First-principles data

* cerium-doped o-HfO2 (Pbcn), dopant content 3.12% of cation sites, zero stress, one Hf31CeO64 special quasirandom structure (SQS): DFT-PBEsol (remark: not checked against measurements) computed band gap (counting any defect levels) 2.34 eV
* gas-phase dissociative ionization e⁻ + MeNHNH2 → CH3NNH2 + H⁺ + 2 e⁻, parent molecule: methylhydrazine: r2SCAN-D4//ωB97X-D3(BJ) thermochemical threshold at 0 K 16.66 eV
* the gas-phase reaction YCp3(CO) → YCp3 + CO: PBE0-D3(BJ) reactant Y-C distance to the leaving group 2.477 Å, total Mayer-Wiberg bond order to the leaving ligand 0.46, relaxed force constant of the bond that breaks 70 N/m, sum of Bader atomic charges over the leaving ligand in the reactant -0.09 e, De to unrelaxed fragments 61 kJ/mol
* amorphous TiO2 with 4.1×10¹⁴ OH/cm², reaction O-H* + MoCl5 → O-MoCl4* + HCl at a full inhibitor layer of (dimethylamino)trimethylsilane (bound by SiMe3(NMe2) + H* → SiC3H9* + C2H7N; 3.4 per nm²), less one molecule per cell,, at a gas pressure of 10 Pa, in a 1.46 nm² simulation cell: transition-state theory on HSE06-D3(BJ)//r2SCAN+rVV10 (remark: not checked against measurements; one patch of a glass that a learned potential made; with estimated vibrations) log10 of the rate constant from the adsorbed state in s⁻¹ at 400 °C 7.1
* bare MgO(100), surface Mg atom (bonded to 5 O, and to Cl of the adsorbate; 0.1 Å above the adsorbate-free surface's top heavy atom; one of 3 alike) beside intact adsorbed Si2Cl6, coverage 0.71 per nm²: r2SCAN ΔSCF on r2SCAN+rVV10 geometries (remark: its lab check passed, but had no case like this; its calibration, in a metal, may not carry over; a bond of the surface opens) magnesium 2p3/2 ionisation energy referred to the adsorbate-free surface's vacuum level after calibration against a single measured line 53.91 eV
* one Ru atom on unsupported 1H-MoS2 monolayer at 4% biaxial tensile strain with a closest pair of S vacancies split between the two faces: RPBE on r2SCAN+rVV10 geometries (remark: not checked against measurements; assumes that the spin changes freely; leaving the opening costs more) penetration barrier through the sheet from the landing site 0.83 eV, cross-layer diffusion barrier from the global-minimum site 1.00 eV
* the gas-phase dissociative ionization e⁻ + COBr2 → COBr⁺ + Br + 2 e⁻: r2SCAN-D4//ωB97X-D3(BJ) (remark: not checked against measurements) thermochemical threshold at 0 K 10.91 eV
* surface dissociation step SiCl3CH3* + * → SiCl2CH3* + Cl* on Ni/Si-terminated NiSi(111): rev-vdW-DF2 (remark: not checked against measurements) ΔE_rxn (species adsorbed separately) -1.36 eV